Computed values

Task: estimate the PET-MAD-S 1.6 (machine-learned potential) result for bcc Cu.
Answer: total energy with respect to the face-centered cubic phase 34.97 meV atom⁻¹

Q: What does PBEsol give for NbW3O8 [Cmmm]?
A: The formation energy from the elements is -2.2 eV/atom.

Q: What does PBE give for Au₂CuSn₃ [P3̄m1, #164]?
A: The formation energy from the elements is -0.2 eV/atom.

Task: estimate the PBE result for V₂Cu₂Al₃Ge₅ [Cmcm, #63].
Answer: largest on-site spin moment 0.000 Bohr magnetons

Task: estimate the LDA result for Au₄Cu₂Pd₃Sn₃ [P3m1, #156].
Answer: DOS within ~0.4 eV of EF 0.541 states/eV per atom

Q: What does r²SCAN give for TiBiFe₂O₆ [R3, #146] (at 6 GPa) (remark: not the ground state)?
A: The magnetic moment is 0.9 Bohr magnetons per atom.

Task: estimate the PBEsol result for TaMoCo₂ [Cmmm, #65] (+3.6% shear strain between [001] and [100]) (remark: doubtful: the k-mesh, or the interpolation on it, may be too coarse).
Answer: DOS within ~0.2 eV of EF 0.928 states/eV per atom and average electron speed at the Fermi level 3.943 10⁵ m/s

Q: What does PBE give for a 2D slab of GeGa₂Te₄?
A: The DOS within ~0.2 eV of EF is 0.280 states/eV per atom.